DFT results

We ran r2SCAN on the (10-10) surface of Ba3MgTa2O9 in P-3m1 (ending in half a plane of BaMgO over 2 O) and found that its mean surface energy is 1.26 J/m², its filled surface states above valence top is 0.19 eV and its mean tensile surface stress averaged over directions is -0.1 N/m. When the (0001) facet of hexagonal Zr<sub>5</sub>CuBi<sub>3</sub> in P6<sub>3</sub>/mcm, #193 (terminated by Zr (out of Zr<sub>2</sub>Cu), with Zr<sub>3</sub>Bi<sub>3</sub> beneath and, on the other side, terminated by ZrCu (out of Zr<sub>2</sub>Cu), with Zr<sub>3</sub>Bi<sub>3</sub> beneath) is calculated with r2SCAN, the mean surface energy is 1.30 J/m² and the mean tensile surface stress averaged over directions is 1.9 N/m. We ran r2SCAN on the (001) facet of orthorhombic Sm<sub>3</sub>Tl<sub>5</sub> in Cmcm, #63 (SmTl<sub>3</sub>-terminated, with Tl beneath and, on the other side, Tl-terminated, with 2 Sm beneath) and found that its mean surface energy is 0.87 J/m² and its mean tensile surface stress averaged over directions is 1.3 N/m. When the (001) surface of Ag2MgGeO4 in I-4 (ending in half a plane of AgMg over 2 O) is calculated with r2SCAN, the mean surface energy is 1.29 J/m², the filled surface states above valence top is 0.58 eV and the mean tensile surface stress averaged over directions is -1.4 N/m. When the (101) facet of tetragonal SrMgZnGe<sub>2</sub> in I-4m2, #119 (Mg-terminated, with Ge beneath and, on the other side, Sr-terminated, with Zn beneath) is calculated with r2SCAN, the mean surface energy is 0.85 J/m² and the mean tensile surface stress averaged over directions is 1.2 N/m. We ran r2SCAN on the (01-11) facet of trigonal magnesium aluminate in P3m1, #156 (terminated by 2 Mg (out of Mg<sub>2</sub>Al), with 6 O (out of 9 O) and 3 O beneath and, on the other side, terminated by 3 O (out of 9 O), with Al (out of Mg<sub>2</sub>Al) and 3 Al beneath) and found that its mean surface energy is 2.40 J/m² and its mean tensile surface stress averaged over directions is 0.1 N/m. In experiments on MgAl2O4 (spinel, Fd-3m), the mean surface energy is 1.8 J/m² (surface enthalpy, average over faces, derived indirectly, oxide melt solution calorimetry). We ran r2SCAN on the (021) facet of orthorhombic NiAuF in Cmc2<sub>1</sub>, #36 (terminated by a half-occupied layer of Au, with F beneath and, on the other side, terminated by a half-occupied layer of Au, with Au and Ni beneath) and found that its mean surface energy is 0.77 J/m² and its mean tensile surface stress averaged over directions is 1.1 N/m. We ran r2SCAN on the (001) facet of monoclinic Ca<sub>5</sub>Rh<sub>2</sub> in C2/c, #15 (terminated by a half-occupied layer of Ca, with Ca and CaRh beneath) and found that its mean surface energy is 0.82 J/m² and its mean tensile surface stress averaged over directions is 1.0 N/m. We ran r²SCAN+rVV10 on the (01-12) surface of Y8Ge3AsTe4 in R-3m (ending in 2 Y over GeAsTe2 and, on the other side, ending in 2 Y over Ge2Te2) and found that its mean surface energy is 0.82 J/m² and its mean tensile surface stress averaged over directions is 1.2 N/m. When the (0001) facet of hexagonal Lu<sub>6</sub>FeSb<sub>2</sub> in P-62m, #189 (Lu<sub>3</sub>Sb<sub>2</sub>-terminated, with Lu<sub>3</sub>Fe beneath and, on the other side, Lu<sub>3</sub>Fe-terminated, with Lu<sub>3</sub>Sb<sub>2</sub> beneath) is calculated with r2SCAN, the mean surface energy is 1.26 J/m² and the mean tensile surface stress averaged over directions is 1.0 N/m. We ran r2SCAN on the (10-11) facet of hexagonal EuCuP in P6<sub>3</sub>/mmc, #194 (Eu-terminated, with Cu beneath and, on the other side, Cu-terminated, with P beneath) and found that its mean surface energy is 1.15 J/m² and its mean tensile surface stress averaged over directions is 0.2 N/m. When the (210) facet of cubic PdAsSe in P2<sub>1</sub>3, #198 (As-terminated, with 2 Pd beneath and, on the other side, As-terminated, with As beneath) is calculated with r2SCAN, the mean surface energy is 0.73 J/m² and the mean tensile surface stress averaged over directions is 1.1 N/m. When the (100) facet of tetragonal La<sub>2</sub>IrPd<sub>3</sub>Ga<sub>4</sub> in P-4m2, #115 (LaIrPdGa<sub>2</sub>-terminated, with LaPd<sub>2</sub>Ga<sub>2</sub> beneath and, on the other side, LaPd<sub>2</sub>Ga<sub>2</sub>-terminated, with LaIrPdGa<sub>2</sub> beneath) is calculated with r2SCAN, the mean surface energy is 1.22 J/m² and the mean tensile surface stress averaged over directions is 1.1 N/m. When the (001) facet of monoclinic Sr<sub>2</sub>InGa<sub>2</sub> in C2/m, #12 (Sr-terminated, with In beneath and, on the other side, SrGa-terminated, with SrGa beneath) is calculated with r2SCAN, the mean surface energy is 0.65 J/m² and the mean tensile surface stress averaged over directions is 0.2 N/m. We ran r2SCAN on the (110) surface of antiperovskite Mn3PdN in Pm-3m (ending in MnPdN over 2 Mn and, on the other side, ending in 2 Mn over MnPdN) and found that its mean surface energy is 1.71 J/m² and its mean tensile surface stress averaged over directions is 1.3 N/m. We ran r²SCAN+rVV10 on the (001) surface of HfZrS6 in Pm (ending in 2 S over Hf and, on the other side, ending in 2 S over Zr) and found that its mean surface energy is 0.17 J/m², its cleavage energy is 21.5 meV/Å² and its mean tensile surface stress averaged over directions is -0.1 N/m. When the (101) facet of chalcopyrite cadmium tin phosphide (terminated by a half-occupied layer of P, with Cd, P and Sn beneath) is calculated with r²SCAN+rVV10, the mean surface energy is 0.86 J/m², the empty surface states below conduction bottom is 0.33 eV and the mean tensile surface stress averaged over directions is 1.9 N/m. When the (101) facet of orthorhombic AgInTeS in I2<sub>1</sub>2<sub>1</sub>2<sub>1</sub>, #24 (Te-terminated, with In beneath and, on the other side, Ag-terminated, with S beneath) is calculated with r²SCAN+rVV10, the mean surface energy is 0.45 J/m² and the mean tensile surface stress averaged over directions is 0.0 N/m. We ran r2SCAN on the (0001) facet of hexagonal Y<sub>3</sub>PtAl<sub>3</sub>Ge<sub>2</sub> in P-62m, #189 (Y<sub>3</sub>Pt-terminated, with Al<sub>3</sub>Ge<sub>2</sub> beneath and, on the other side, Al<sub>3</sub>Ge<sub>2</sub>-terminated, with Y<sub>3</sub>Pt beneath) and found that its mean surface energy is 1.75 J/m² and its mean tensile surface stress averaged over directions is 2.3 N/m. When the (101) facet of tetragonal SrAg<sub>2</sub>Ge<sub>2</sub> in I4/mmm, #139 (Sr-terminated, with Ag beneath and, on the other side, Ag-terminated, with Ge beneath) is calculated with r2SCAN, the mean surface energy is 0.95 J/m² and the mean tensile surface stress averaged over directions is 0.3 N/m. We ran r2SCAN on the (001) surface of Nb4NiP in P4/mcc (ending in NiP over 4 Nb and, on the other side, ending in 4 Nb over NiP) and found that its mean surface energy is 2.46 J/m² and its mean tensile surface stress averaged over directions is 2.2 N/m. We ran r2SCAN on the (110) facet of tetragonal Mn<sub>2</sub>FeB<sub>2</sub> in P4/mbm, #127 (terminated by a half-occupied layer of B, with Mn beneath and, on the other side, terminated by a half-occupied layer of B, with Mn<sub>2</sub>B<sub>2</sub> beneath) and found that its mean surface energy is 3.12 J/m² and its mean tensile surface stress averaged over directions is 2.5 N/m. We ran r2SCAN on the (010) surface of Cu4ErBa2O8 in Cmmm, no. 65 (terminated by Ba over O and, on the other side, terminated by Cu over 2 O) and found that its mean surface energy is 0.81 J/m² and its mean tensile surface stress averaged over directions is 1.3 N/m. When the (001) facet of Sr<sub>2</sub>InIrO<sub>6</sub> double perovskite (terminated by 2 O, with InIr beneath and, on the other side, Sr<sub>2</sub>O<sub>2</sub>-terminated, with 2 O beneath) is calculated with r2SCAN, the mean surface energy is 1.26 J/m² and the mean tensile surface stress averaged over directions is 0.9 N/m. When the (105) facet of tetragonal Ag<sub>3</sub>Ga<sub>2</sub>AlSe<sub>6</sub> in I-4, #82 (Ag-terminated, with Se, Ag, GaSe, Se, GaSe, Ag, Se, Ag and AlSe beneath and, on the other side, GaSe-terminated, with Se, AlSe, Ag, Se, Ag, GaSe, Se and AlSe beneath) is calculated with r2SCAN, the mean surface energy is 0.40 J/m², the filled surface states above valence top is 0.20 eV and the mean tensile surface stress averaged over directions is 0.3 N/m. We ran r²SCAN+U on the (11-1) facet of monoclinic SrNiRuO<sub>6</sub> in C2, #5 (terminated by 0.5 O (out of 2 O), with 2 O and Ni beneath and, on the other side, terminated by 1.5 O (out of 2 O), with Ru beneath) and found that its mean surface energy is 0.55 J/m² and its mean tensile surface stress averaged over directions is 0.5 N/m. We ran r²SCAN+U on the (001) facet of monoclinic MgCoP<sub>4</sub>O<sub>12</sub> in C2/c, #15 (O-terminated, with O and O beneath and, on the other side, terminated by 2 O, with O beneath) and found that its mean surface energy is 0.92 J/m², its filled surface states above valence top is 0.21 eV, its empty surface states below conduction bottom is 0.17 eV and its mean tensile surface stress averaged over directions is -0.2 N/m. When the (100) surface of Sc3SnC in Pm-3m (ending in ScSn over Sc2C and, on the other side, ending in Sc2C over ScSn) is calculated with r2SCAN, the mean surface energy is 1.37 J/m² and the mean tensile surface stress averaged over directions is 1.9 N/m. When the (10-10) facet of hexagonal HfPdGa in P-62c, #190 (terminated by 2 Ga, with 2 Pd beneath and, on the other side, Hf-terminated, with Pd<sub>2</sub>Ga<sub>2</sub> beneath) is calculated with r2SCAN, the mean surface energy is 1.88 J/m² and the mean tensile surface stress averaged over directions is 2.2 N/m. We ran r2SCAN on the (112) facet of tetragonal Ba<sub>5</sub>InGa<sub>2</sub> in I4/mcm, #140 (terminated by 2 Ba, with Ba beneath and, on the other side, Ba-terminated, with 2 Ba beneath) and found that its mean surface energy is 0.41 J/m² and its mean tensile surface stress averaged over directions is 0.5 N/m. When the (010) facet of orthorhombic Hf<sub>4</sub>Al<sub>11</sub>Si in Pmmm, #47 (Hf<sub>2</sub>Al<sub>6</sub>-terminated, with Hf<sub>2</sub>Al<sub>5</sub>Si beneath and, on the other side, Hf<sub>2</sub>Al<sub>5</sub>Si-terminated, with Hf<sub>2</sub>Al<sub>6</sub> beneath) is calculated with r2SCAN, the mean surface energy is 1.64 J/m² and the mean tensile surface stress averaged over directions is 3.0 N/m. When the (110) facet of monoclinic LiSr<sub>3</sub>IrO<sub>6</sub> in C2/c, #15 (O-terminated, with LiSr beneath and, on the other side, Sr-terminated, with O beneath) is calculated with r2SCAN, the mean surface energy is 1.20 J/m² and the mean tensile surface stress averaged over directions is 0.4 N/m.